According to optB88-vdW//rev-vdW-DF2, *CHCHCCH → *CHCCHC + *H over Rh(100) (remark: the same calculation in rev-vdW-DF2 missed its lab check) has an activation barrier from the adsorbed reactant of 0.79 eV.
According to r2SCAN+rVV10, a free-standing (01-11) film of 6 cation layers cut from hexagonal (P-3m1) La2O3 (indexed on a 3.9 × 3.9 × 6.1 Å cell, 2×1 cell, with 3 NH3 taken up on each face per 55 Å² cell) (remark: not checked against measurements; some molecules are loosely bound and turn easily; sensitive to the arrangement of H; the k-mesh can miss a band edge) has an ionisation energy (mean of both faces) of 4.23 eV, an electron affinity (mean of both faces) of 0.71 eV and a calculated band gap (counting any surface states) of 3.52 eV.
At the ωB97M-V/SMD//B3LYP-D4 level, the intermediate in the aqueous cleavage of the Sn-O bond of Sn(OH)F2-OSn(OH)3 (a cluster model of SnO2) by F⁻ (3 further explicit waters, etchant at 1 mol/L, a path on which the metal first binds the new group; at this point: with the bond whole and a new group other than water on the metal) shows a Sn-O Wiberg bond order (bond to the leaving group) of 0.39, an intrinsic atomic orbital charge on the central Sn of 2.06 e and an intrinsic atomic orbital charge on the leaving O of -0.86 e.
According to optB88-vdW//rev-vdW-DF2, the dissociation of adsorbed CHCHCHCH into adsorbed CHCHCH and CH on the Al-terminated Ni2Al3(10-11) surface (remark: the same calculation in rev-vdW-DF2 missed its lab check) has an activation barrier from the adsorbed reactant of 0.91 eV.